Simulation summary

1. a-HfO2 (6.7 OH/nm²), reacted HCOOH (split into CHO2 (on Hf) and H (on O)), θ = 0.84 nm⁻²: r2SCAN on r2SCAN+rVV10 geometries (remark: one small patch, and a learned potential made the glass; other products may be lower) ΔVL on adsorption with respect to the adsorbate-free substrate -0.17 eV
2. (101) facet of SiO2 in the α-cristobalite phase capped with 4.9 F per nm², intact adsorbed HNMe2, θ = 0.61 nm⁻²: r2SCAN on r2SCAN+rVV10 geometries ΔVL on adsorption with respect to the adsorbate-free substrate -0.89 eV
3. bare amorphous InGaZnO4, reacted Si2Cl6 (split into Cl5Si2 (on O and Zn) and Cl (on Ga)), coverage 0.86 per nm²: r2SCAN on r2SCAN+rVV10 geometries (remark: one small patch, and a learned potential made the glass; other products may be lower) ΔVL on adsorption with respect to the adsorbate-free substrate -0.17 eV
4. β-Si3N4(0001) (6.0 NH2/nm², 6.0 NH/nm²), reacted CH2 (turned into CH3 (with H from the slab, on N)), θ = 0.67 nm⁻²: r2SCAN on r2SCAN+rVV10 geometries (remark: other products may be lower) ΔVL on adsorption with respect to the adsorbate-free substrate 0.07 eV
5. Si(100)-(2×1), with one H on each dimer atom, reacted COS (inserted into a surface Si-Si bond), coverage 0.85 per nm²: r2SCAN on r2SCAN+rVV10 geometries (remark: other products may be lower) ΔVL on adsorption with respect to the adsorbate-free substrate 0.64 eV
6. pristine α-Al2O3(0001), reacted WF6 (split into F4W (on Al and O) and 2 × F (on Al)), θ = 0.73 nm⁻²: r2SCAN on r2SCAN+rVV10 geometries (remark: other products may be lower) ΔVL on adsorption with respect to the adsorbate-free substrate 1.31 eV
7. bare monoclinic ZrO2(-111), intact adsorbed iPrOH, coverage 0.75 per nm²: r2SCAN on r2SCAN+rVV10 geometries ΔVL on adsorption with respect to the adsorbate-free substrate -0.49 eV
8. amorphous Ta2O5 with 4.7 OH per nm², adsorbed product of the step O-H* + Ti(NMe2)4 → O-Ti(NMe2)3* + HNMe2, coverage 0.79 per nm²: r2SCAN on r2SCAN+rVV10 geometries (remark: one small patch, and a learned potential made the glass; the surface is metastable, as it has a lower form; the product may have lower forms) ΔVL on adsorption with respect to the adsorbate-free substrate -0.24 eV